Computed values

Task: estimate the PBEsol result for monoclinic RbKTl2Cu4Te4 (space group C2/m).
Answer: polycrystalline shear wave velocity 1.687 km s⁻¹ and elastic Debye temperature θD 185.1 K

Task: estimate the PET-OMat-S (machine-learned potential) result for orthorhombic Ti3Fe6In2Ga (space group Immm).
Answer: polycrystalline shear wave velocity 3.079 km s⁻¹ and elastic Debye temperature θD 427.5 K

Q: What does PBEsol give for NaAuBaSe2 (space group P2/c)?
A: The polycrystalline shear wave velocity is 1.438 km s⁻¹ and the elastic Debye temperature θD is 156.2 K.

Q: What does PBEsol give for tetragonal Fe3CoMn2 (space group P4/mmm) (remark: doubtful)?
A: The polycrystalline shear wave velocity is 4.054 km s⁻¹ and the elastic Debye temperature θD is 612.9 K.

Q: What does HSE06 give for tetragonal SrCaLa4C2Sn2 (space group I4/mmm)?
A: The polycrystalline shear wave velocity is 2.891 km s⁻¹ and the elastic Debye temperature θD is 311.9 K.

Q: What does r2SCAN give for cubic Sc4Pt4Bi3Sb (space group P-43m)?
A: The polycrystalline shear wave velocity is 2.184 km s⁻¹ and the elastic Debye temperature θD is 257.6 K.

Task: estimate the PET-MAD-S 1.6 (machine-learned potential) result for Ac2Lu2Te3S3 (space group Cm).
Answer: polycrystalline shear wave velocity 1.897 km s⁻¹ and elastic Debye temperature θD 203.6 K

Q: What does PBEsol give for B3P2Sb (space group Imm2)?
A: The polycrystalline shear wave velocity is 5.366 km s⁻¹ and the elastic Debye temperature θD is 739.5 K.

Q: What does r2SCAN give for monoclinic MgRuSn2O6 (space group C2/m) (remark: doubtful: it relaxed to a cell whose proportions differ from the given one's by over 8%)?
A: The polycrystalline shear wave velocity is 2.776 km s⁻¹ and the elastic Debye temperature θD is 410.1 K.

Q: What does PET-OMAD-S+D3(BJ) (machine-learned potential) give for monoclinic Li2Ga2S2TeSe (space group C2)?
A: The polycrystalline shear wave velocity is 2.091 km s⁻¹ and the elastic Debye temperature θD is 250.4 K.

Q: What does PET-OMat-S (machine-learned potential) give for monoclinic Cu2ScAlCl8 (space group C2)?
A: The polycrystalline shear wave velocity is 1.448 km s⁻¹ and the elastic Debye temperature θD is 155.4 K.

Task: estimate the LDA result for cubic FeGa2 (space group Fm-3m) (remark: not the ground state; doubtful).
Answer: polycrystalline shear wave velocity 2.472 km s⁻¹ and elastic Debye temperature θD 340.5 K